Simulation summary

## InHf2C MAX phase (space group P63/mmc, no. 194), uniaxial [1-100] strain of -2%
r2SCAN results
D(E) averaged from about 0.2 eV below to about 0.2 eV above EF: 0.236 states/eV per atom
elastic strain energy: 6.089 meV per atom
axial stress under uniaxial loading (tensile positive): -5.607 GPa

## ScSbS (space group P4/nmm, no. 129), same cell size and shape as ScAsS
HSE06 results
remark: doubtful: the k-mesh, or the interpolation on it, may be too coarse
D(E) averaged from about 0.2 eV below to about 0.2 eV above EF: 0.081 states/eV per atom

## Ag2Ni4MoTi (space group P-4m2, no. 115)
HSE06 results
D(E) averaged from about 0.2 eV below to about 0.2 eV above EF: 0.289 states/eV per atom
spin polarization around the Fermi energy: 64.27 %
largest local spin magnetic moment μ_spin: 2.307 μ_B

## Pd2CuGa (space group P4/mmm), +0.8% biaxial strain in the (001) plane
HISS results
D(E) averaged from about 0.2 eV below to about 0.2 eV above EF: 0.151 states/eV per atom
mean carrier speed at the Fermi energy: 8.253 10⁵ m/s
elastic strain energy: 1.095 meV per atom
mean in-plane stress σ∥ (positive = tensile): 1.453 GPa

## Nb2ScKO6 (space group I-42m, no. 121)
LDA results
D(E) averaged from about 0.2 eV below to about 0.2 eV above EF: 0.604 states/eV per atom

## Ti2GeN (space group R-3m)
LDA results
D(E) averaged from about 0.2 eV below to about 0.2 eV above EF: 0.650 states/eV per atom
mean carrier speed at the Fermi energy: 3.888 10⁵ m/s

## CoMn (space group Pm-3m, no. 221), uniaxially strained by +4.5% along [001], zero transverse strain
PBEsol results
D(E) averaged from about 0.2 eV below to about 0.2 eV above EF: 0.928 states/eV per atom
mean carrier speed at the Fermi energy: 3.086 10⁵ m/s
spin polarization around the Fermi energy: 82.14 %
largest local spin magnetic moment μ_spin: 2.812 μ_B
magnetocrystalline anisotropy K per atom (K > 0 for an easy axis): 0.024 meV per atom
uniaxial magnetocrystalline anisotropy constant Ku (positive for easy axis): 0.334 MJ/m³

## Co4Sc5Ge (space group P4/mmm, no. 123), same cell size and shape as Sc5Co4Sn
LDA results
D(E) averaged from about 0.2 eV below to about 0.2 eV above EF: 0.482 states/eV per atom

## Sc2TiO (space group P63/mmc)
HSE06 results
D(E) averaged from about 0.2 eV below to about 0.2 eV above EF: 0.549 states/eV per atom

## PdBaSb2 (space group Cmcm, no. 63)
HSE06 results
remark: doubtful
D(E) averaged from about 0.2 eV below to about 0.2 eV above EF: 0.285 states/eV per atom

## Ni2Pt2Co3Pd3 (space group P4mm, no. 99)
r2SCAN results
D(E) averaged from about 0.2 eV below to about 0.2 eV above EF: 0.957 states/eV per atom
spin polarization around the Fermi energy: -69.74 %
largest local spin magnetic moment μ_spin: 2.118 μ_B

## Cd3BaO4 (space group Cmmm, no. 65)
PBEsol results
D(E) averaged from about 0.2 eV below to about 0.2 eV above EF: 0.137 states/eV per atom

## Mo3NbCN3 (space group P3m1, no. 156), under biaxial strain of +0.8% in the (0001) plane
AM05 results
D(E) averaged from about 0.2 eV below to about 0.2 eV above EF: 0.349 states/eV per atom

## Sn2IrRhBa (space group I-4m2, no. 119)
optB88-vdW results
D(E) averaged from about 0.2 eV below to about 0.2 eV above EF: 0.435 states/eV per atom

## ordered PtSi0.25Ge0.75 (space group R3m, no. 160), same cell size and shape as Sn4SiGe3
LDA results
remark: doubtful: a control may not isolate what it is meant to, or may not be quite as described
D(E) averaged from about 0.2 eV below to about 0.2 eV above EF: 0.302 states/eV per atom

## MoAs2 (space group Cmc21, no. 36), 3 GPa
HSE06 results
D(E) averaged from about 0.2 eV below to about 0.2 eV above EF: 0.091 states/eV per atom

## NiNbNO (space group P4/nmm, no. 129)
HSE06 results
D(E) averaged from about 0.2 eV below to about 0.2 eV above EF: 0.092 states/eV per atom

## ZrPd2Sb (space group P63/mmc)
r2SCAN+rVV10 results
D(E) averaged from about 0.2 eV below to about 0.2 eV above EF: 0.570 states/eV per atom

## ordered Sc3Mg0.5Zn0.5O (space group Fm-3m, no. 225), under biaxial strain of -0.8% in the (110) plane
r2SCAN+D3(BJ) results
D(E) averaged from about 0.2 eV below to about 0.2 eV above EF: 0.464 states/eV per atom
elastic strain energy: 1.612 meV per atom
mean in-plane stress σ∥ (positive = tensile): -1.943 GPa

## SnAg5 (space group R32, no. 155)
mTASK results
D(E) averaged from about 0.2 eV below to about 0.2 eV above EF: 0.249 states/eV per atom

## HfCr2In (space group P4/mmm)
OFR2 results
remark: not the ground state; doubtful
D(E) averaged from about 0.2 eV below to about 0.2 eV above EF: 0.645 states/eV per atom
mean carrier speed at the Fermi energy: 2.653 10⁵ m/s
spin polarization around the Fermi energy: -51.78 %

## ZnMgCa2N (space group P4/mmm, no. 123)
PBEsol results
D(E) averaged from about 0.2 eV below to about 0.2 eV above EF: 0.578 states/eV per atom
isotropic shear modulus μ (Hill approximation): 38.58 GPa
modulus of elasticity (Hill average): 94.38 GPa
stiffness matrix element C11: 106.8 GPa
stiffness matrix element C12: 24.21 GPa
stiffness matrix element C13: 34.06 GPa

## InB3P4 (space group P3m1, no. 156)
revTPSS results
D(E) averaged from about 0.2 eV below to about 0.2 eV above EF: 0.172 states/eV per atom

## FeCo4Pt (space group P6/mmm)
WC results
D(E) averaged from about 0.2 eV below to about 0.2 eV above EF: 0.827 states/eV per atom
spin polarization around the Fermi energy: -66.30 %
largest local spin magnetic moment μ_spin: 2.607 μ_B

## PdSc3 (space group Cmcm, no. 63), same cell size and shape as Sc3Ni
r2SCAN results
D(E) averaged from about 0.2 eV below to about 0.2 eV above EF: 1.324 states/eV per atom

## Sn4Ag4EuSr (space group P4mm, no. 99)
r2SCAN results
remark: doubtful
D(E) averaged from about 0.2 eV below to about 0.2 eV above EF: 0.734 states/eV per atom

## Si3NbC2N2 (space group R3m, no. 160)
r2SCAN results
D(E) averaged from about 0.2 eV below to about 0.2 eV above EF: 0.207 states/eV per atom

## ordered Hf0.2Zr0.8N (space group I4/mmm, no. 139), under biaxial strain of -1.2% in the (001) plane
LDA results
D(E) averaged from about 0.2 eV below to about 0.2 eV above EF: 0.302 states/eV per atom
elastic strain energy: 7.127 meV per atom
mean in-plane stress σ∥ (positive = tensile): -8.912 GPa

## Ta2W3Ga (space group Cmmm)
r2SCAN results
D(E) averaged from about 0.2 eV below to about 0.2 eV above EF: 0.578 states/eV per atom

## In4SbSe3 (space group I4/mmm, no. 139), under biaxial strain of +1% in the (001) plane
rSCAN results
D(E) averaged from about 0.2 eV below to about 0.2 eV above EF: 0.356 states/eV per atom

## AlFe2Mn (space group P4/mmm, no. 123), same cell size and shape as MnFe2Ga
PBEsol results
D(E) averaged from about 0.2 eV below to about 0.2 eV above EF: 0.856 states/eV per atom
mean carrier speed at the Fermi energy: 2.833 10⁵ m/s
spin polarization around the Fermi energy: 10.20 %
largest local spin magnetic moment μ_spin: 2.139 μ_B
magnetocrystalline anisotropy K per atom (K > 0 for an easy axis): -0.016 meV per atom
uniaxial magnetocrystalline anisotropy constant Ku (positive for easy axis): -0.218 MJ/m³

## Sn4SiGe3 (space group R3m), -0.75% uniaxial strain along [0001]
r2SCAN results
D(E) averaged from about 0.2 eV below to about 0.2 eV above EF: 0.090 states/eV per atom
elastic strain energy: 0.578 meV per atom
axial stress under uniaxial loading (tensile positive): -0.779 GPa